Compound & Case & Method & Remark & ¹⁷O QCC (C_Q) [MHz] & EFG asymmetry parameter η \\
\hline
low-density amorphous InGaZnO4 (5.53 g/cm³) & O atom (bonded to 1 Ga and 2 Zn at 1.83 to 2.10 Å), pristine structure from quench run 8 & r²SCAN & such values missed their lab check; a learned potential made the glass; the sign means little, as η is near 1 & 5.11 & 0.90 \\